Calculated properties

transition-state theory on HSE06-D3(BJ)//r2SCAN+rVV10 with a CCSD(T) cluster correction run on OH-terminated α-cristobalite SiO₂(101) with 4.9 OH nm⁻² as single silanols, reaction O-InEt2* + H2O → O-InEt(OH)* + C2H6 (co-reactant's ligand exchange; following O-H* + InEt3 → O-InEt2* + C2H6; the grafted In is bonded to one O and one OH of the surface), calculated in a cell of 1.63 square nanometers (remark: r2SCAN+rVV10 missed its lab check on barriers) finished: log10 of the reaction rate per free site (s⁻¹) from the gas phase at 1 Torr and 100 °C = -5.0, log10 of the reaction rate per free site (s⁻¹) from the gas phase at 1 Torr and 200 °C = -3.5, log10 of the reaction rate per free site (s⁻¹) from the gas phase at 1 Torr and 300 °C = -2.5, log10 of the reaction rate per free site (s⁻¹) from the gas phase at 1 Torr and 400 °C = -1.8, decadic logarithm of the unimolecular rate constant (s⁻¹) for reaction of the adsorbed complex at 100 °C = -4.0, decadic logarithm of the unimolecular rate constant (s⁻¹) for reaction of the adsorbed complex at 200 °C = -0.6